Simulation summary

[PET-MAD-S 1.6+D3(BJ) (machine-learned potential)] cubic Li2CuSb (No. 216), (001) plane strained biaxially by +2%, remaining dimensions unchanged (remark: without LO-TO splitting): top zone-centre optical mode = 350 cm-1
[PBEsol] CoBr2, sheet: vacuum work function = 5.67 eV